Simulation summary

formula, space group, case, observed, functional, remark, result
MgGeN₂, #156, -, -, SevenNet-l3i5 (machine-learned potential), -, elastic constant C44 53.61 GPa
Nb₂TiTaO₈, #47, -, -, PET-OMat-S (machine-learned potential), -, shear modulus (Hill average) 103.0 GPa; Young's modulus (Hill average) 265.5 GPa
Pb2Si3, C2/m, -, -, DFT-LDA, -, calculated band gap 0.00 eV
TaO₂F, #131, -0.8% (100) biaxial strain, "unstrained TaO2F (Pm-3m): optical gap 4.1 eV (powder, diffuse reflectance)", DFT-LDA, -, calculated smallest direct gap 2.456 eV
TaW, Cmmm, -, -, DFT (PBE), -, density of states within about 0.2 eV of the Fermi level 0.758 states/eV per atom; mean Fermi velocity 6.261 10⁵ m/s
Fe₂PtPdNi₄, #47, -, -, EAM (force field), -, shear modulus (Hill average) 52.28 GPa; Young's modulus (Hill average) 142.0 GPa
GeIn₂Te₄, #166, -, -, DFT (PBEsol), -, formation energy -0.07 eV/atom
Li₂TaVO₆, #146, +1% [0001] uniaxial strain, -, DFT (PBE), -, calculated smallest direct gap 2.524 eV
rutile-type MnF₂, -, +2.4% (001) biaxial strain, "unstrained MnF2 (rutile, P42/mnm): ordered moment 5 μB (for Mn)", PW91, not the ground state, "largest spin moment on one atom 4.694 μB; energy relative to the unstrained cell 5.376 meV/atom; mean in-plane stress, positive in tension 2.591 GPa"
PbZnS₂, #8, "(010) biaxial strain, ε_∥ = +1.5%, ε_⊥ = 0", -, DFT (PBEsol), -, "hole mass (harmonic mean over directions) 0.514 m_e; energy relative to the unstrained cell 1.346 meV/atom; mean in-plane stress, positive in tension 0.984 GPa"
CSi₃, #115, -, -, r2SCAN meta-GGA, -, elastic constant C44 126.2 GPa
Pb2AlBiO6, Fm-3m, at 8 GPa, -, revPBE, -, mean electron effective mass 0.23 m_e